Computed values

At the rev-vdW-DF2 level, Cu adatom on Al-terminated θ-CuAl2(001) with 19.2 H per nm² preadsorbed (supercell area of 1.46 nm²) shows a minimum bond length from adsorbed-species copper to surface aluminum of 2.47 Å and a minimum Cu-Cu bond length between adsorbate and surface of 2.52 Å.